First-principles data

pristine monoclinic HfO2(-111), F atom (in C5HF6O2; bonded to C; F-C 1.34 Å; one of 3 alike) of reacted hexafluoroacetylacetone (enol) (split into C5HF6O2 (on Hf) and H (on O)), adsorbate coverage of 0.76 per nm² by PBEsol ΔSCF on r²SCAN+rVV10 geometries (remark: not checked against measurements; other products may be lower) → core-level shift (CLS) of F 1s with respect to F bound to C and 1.34 Å from its heavy neighbour in the free hexafluoroacetylacetone molecule -0.95 eV
amorphous Al2O3 surface bearing 7.2 OH groups per nm², reaction Mo(CO)6 → Mo(CO)5* + CO at a full inhibitor layer of methanesulfonic acid (bound by MeSO3H + OH* → CH3SO3* + H2O; 3.6 per nm²), less one molecule per cell,, 1.11 nm² supercell by HSE06-D3(BJ)//r²SCAN+rVV10 (remark: not checked against measurements; from a constrained structure, not a true saddle; one patch of a glass that a learned potential made; the slab has a lower form) → transition-state energy referenced to the reactants at infinite separation 1.06 eV, activation energy Ea referenced to the adsorbed state 1.82 eV
missing oxygen atom in a low-density amorphous InGaZnO4 network of 5.53 g/cm³, mean of the samples by HSE06 (relaxed in HSE06) (remark: a learned potential made the glass; not checked against measurements; the RPA puts such levels lower in energy) → trap depth below EC of the (+2/0) level, with the energetically preferred site taken for each charge 0.05 eV
interstitial O inside the layer of free-standing monolayer BiOCl by r²SCAN+rVV10 (remark: the carrier is lower when delocalised; the same atoms are lower as another defect; such values missed their lab check) → ε(0/-) − Ev 3.69 eV, Ec − ε(0/-) -0.50 eV, Fermi-level position of the 0/-1 charge-state transition, with the vacuum level as zero -4.02 eV
bare (0001) face of ruthenium, reaction MoCl5 → MoCl4* + Cl* at a full inhibitor layer of bis(dimethylamino)dimethylsilane (bound by SiMe2(NMe2)2 → SiC6H17N2* + ½ H2; 1.9 per nm²), 1.57 nm² periodic slab, gas held at 10 Pa by transition-state theory on optB88-vdW//r²SCAN+rVV10 (remark: not checked against measurements; an unconfirmed saddle; the adsorbed precursor is ionized, so this holds only at about one per cell; the inhibitors move aside, over an unknown barrier; with estimated vibrations) → log10 of the net rate per site in s⁻¹ at 250 °C, ignoring competing reactions 4.1, log10 of the net rate per site in s⁻¹ at 400 °C, ignoring competing reactions 4.1, log10 of the net rate per site in s⁻¹ at 550 °C, ignoring competing reactions 4.0
body-centered cubic Mo, diffusion of Mo-site Ta via Mo vacancies, path: the lowest for long-range travel by DFT-PBEsol (remark: a rival form or path lies close; this method missed its lab check) → lowest principal value of the elastic dipole difference, saddle point minus orientation-averaged ground state (positive = expansive) -4.6 eV, ΔP2 (ΔP1 ≤ ΔP2 ≤ ΔP3), principal values of the saddle-point elastic dipole minus the orientation-averaged ground-state dipole, positive = expansive 2.0 eV, largest eigenvalue of ΔPij = Pij(saddle) − ⟨Pij(ground state)⟩ averaged over orientations (positive for lattice expansion) 2.7 eV
β-SiC, Ge on the Si site, neutral charge state by HSE06 (partly with r²SCAN force constants) + T-matrix and Boltzmann transport (remark: the same calculation in r2SCAN missed its lab check; may not be converged in the phonon mesh) → 300 K lattice thermal conductivity at a defect density of 1E17 cm-3 540 W/(m K), lattice thermal conductivity at 300 K for a defect concentration of 1 × 10¹⁸ cm⁻³ 527 W/(m K), lattice thermal conductivity (LTC) with 1 × 10^19 defects/cm^3 at T = 300 K 449 W/(m K), lattice contribution to the thermal conductivity at 300 K with 1 × 10²⁰ defects per cm³ 271 W/(m K), lattice thermal conductivity at 300 K for a defect concentration of 1 × 10²¹ cm⁻³ 119 W/(m K)
pair of neutral Al and Cs atoms in vacuum, lowest-energy state found, with respect to the isolated atoms by scalar-relativistic CCSD(T) (remark: not checked against measurements) → interatomic potential at 0.4 Å 2458.0 eV, interatomic potential at 0.8 Å 308.0 eV, interatomic potential at 0.9 Å 202.3 eV, interatomic potential at 1 Å 139.4 eV, interatomic potential at 1.1 Å 99.10 eV, interatomic potential at 1.2 Å 71.49 eV
amorphous In-Zn oxide (In:Zn = 1:2), In atom (bonded to 4 O; to 5 O without the defect; 2.61 Å from the defect) at an O vacancy holding one H (charge +1; as H on metal; the missing O was bonded to 3 In and 1 Zn; nearest metals Zn at 2.1 Å, In at 2.1 Å, In at 2.6 Å, In at 3.1 Å and In at 3.2 Å) by LAK on r²SCAN geometries (remark: such values missed their lab check, which had only other elements; a learned potential made the glass) → QCC C_Q for In-115 300 MHz
single tungsten adatom on tungsten (110) with aluminum on a quarter of the top-layer lattice sites by transition-state theory on RPBE with r²SCAN+rVV10's prefactor (remark: not checked against measurements; the added element's arrangement is assumed) → rate constant k_hop(25 °C) per path, easiest direction 5.5e-18 s⁻¹, rate constant k_hop(100 °C) per path, easiest direction 4.9e-12 s⁻¹, rate constant k_hop(250 °C) per path, easiest direction 2.9e-05 s⁻¹, rate constant k_hop(400 °C) per path, easiest direction 0.17 s⁻¹
adsorbed Sn atom on suspended monolayer SnS with the puckered, black-phosphorus-like structure by rev-vdW-DF2 (remark: such values missed their lab check) → ε(0/-) − Ev 1.38 eV, Ec − ε(0/-) 0.13 eV, Fermi-level position of the 0/-1 charge-state transition, with the vacuum level as zero -3.41 eV
gas-phase ion-pair formation e⁻ + MgCl(NHtBu) → Mg(NHtBu)⁺ (rearranged) + Cl⁻ + e⁻ by r²SCAN-D4//ωB97X-D3(BJ) (remark: not checked against measurements) → thermochemical threshold Eth(0 K) 7.90 eV
the gas-phase dissociation TeO⁺ → Te + O⁺ by ωB97M-V//ωB97X-D3(BJ) (remark: not checked against measurements) → ΔE_diss(0 K) 8.02 eV
pseudomorphic Al film on Nb(110) by r²SCAN+rVV10 → lower principal misfit strain (positive if stretched) (against its own fcc (111)) -4.7 %, higher principal misfit strain (positive if stretched) (against its own fcc (111)) 16.8 %, epitaxial strain relative to bcc (110) at the same volume per atom (positive = tensile) 4.0 %
ceria (CeO2) [Fm-3m], interstitial As by G₀W₀@r²SCAN + r²SCAN relaxation energies (remark: a lower state may be missing; r2SCAN misplaces the host's 4f levels; an unsure finite-size correction; the host's gap may be too narrow; a doubtful quasiparticle; not converged with the cell's size; not checked against measurements) → ε(5+/3+) − Ev 1.35 eV
In2O3 (cubic, Ia-3) with a substitutional Zr content of 9.5×10²⁰/cm³ (3.12% of In lattice sites), periodic supercell, dopant charge state q = 0, site next to 6 O, undoped r2SCAN cell parameters, site point group 2, SOC not included by LAK on r²SCAN geometries (remark: the same calculation in HSE06 missed its lab check; another form is close in energy, and other methods may prefer it) → EF − E_VBM 3.147 eV, optical band gap widening 1.246 eV, conduction-electron optical mass m_opt 0.402 mₑ, unscreened Drude plasma energy 1.81 eV
H-free amorphous silicon oxycarbide with 9 at.% C (Si42C10O64 model), one H2 molecule, at one cell's lowest site, centred 3 Å from the nearest atom of the undisturbed glass, closest contacts H to O 2.71 Å and H to O 2.80 Å by rev-vdW-DF2 on r²SCAN+rVV10 geometries (remark: not checked against measurements; the glass is a bond-switching model) → E(host + dissolved gas) − E(host) − E(free gas) -0.14 eV
Al vacancy on Al-terminated θ-CuAl2(001), bulk-truncated surface, most stable termination by RPBE (remark: not checked against measurements) → effective energy of formation at 300 °C with respect to the bulk stoichiometric crystal 0.55 eV
surface reaction CF3CHO_ads → CF3CO_ads + H_ads on single-crystal Ir(111) by harmonic transition-state theory on RPBE//rev-vdW-DF2 (remark: the saddle is mainly another motion than the bond's breaking) → log10 of the rate constant of the forward reaction in s⁻¹ at 200 °C 12.0, log10 of the rate constant of the forward reaction in s⁻¹ at 300 °C 12.1, log10 of the rate constant of the forward reaction in s⁻¹ at 400 °C 12.1, lg(k_rev/s⁻¹) at 300 °C, site-normalised, unit coverages 4.6, log₁₀ of the surface reaction probability per collision from the gas phase at 300 °C -6.7
O interstitial in an Pt(111)/amorphous HfO2/Pt(111) stack, 9.3 Å from the electrode's outer plane at interface 2, in the amorphous HfO2, 9.9×10¹³ per cm² by DFT-HSE06 (remark: one site in one model; the defect moves or rebonds away from this site; includes another atom's leaving its site; includes a wider rearrangement of the stack; run without spin; only one void was searched; not checked against measurements) → E_form (EF = electrode Fermi level, μ referenced to molecular O2) -0.49 eV
Cu (copper) [Fm-3m], I bound to a monovacancy, exposed to I2 gas at 1 bar, equilibrium vacancy population, compound formation suppressed by r²SCAN+rVV10 on rescaled r²SCAN geometries (remark: not checked against measurements) → log₁₀ ceq (dissolved I atoms per host atom, T = 100 °C) -43.2, log₁₀ ceq (dissolved I atoms per host atom, T = 400 °C) -26.0, log₁₀ ceq (dissolved I atoms per host atom, T = 800 °C) -18.0
the reaction cyclo[C(CHCH)CHCHCHCH]* → cyclo[C(CHC)CHCHCHCH]* + H* on Co(0001) by harmonic transition-state theory on rev-vdW-DF2 (remark: this method missed its lab check on barriers) → log10 of the rate constant of the forward reaction in s⁻¹ at 200 °C 9.2, log10 of the rate constant of the forward reaction in s⁻¹ at 300 °C 9.9, log10 of the rate constant of the forward reaction in s⁻¹ at 400 °C 10.4, lg(k_rev/s⁻¹) at 300 °C, site-normalised, unit coverages 8.8
otherwise H-covered Si(110), reaction NH3(g) → NH2* + H* (dissociative adsorption) at two bonded surface atoms (bare Si and bare Si), 1.25 nm² cell by RPBE//r²SCAN+rVV10 (remark: not checked against measurements) → adsorption energy of the reactant before it reacts (negative values mean binding) -0.96 eV, E(product) − E(separated reactants) -1.83 eV
Ti(CH3CH(CH2)CH3)I3* → TiI3* + CH3CH(CH2)CH3* on the Al-terminated Al3Ti(110) surface by RPBE//rev-vdW-DF2 (remark: this method puts whole depositions too far uphill) → reaction energy with each species adsorbed separately -0.39 eV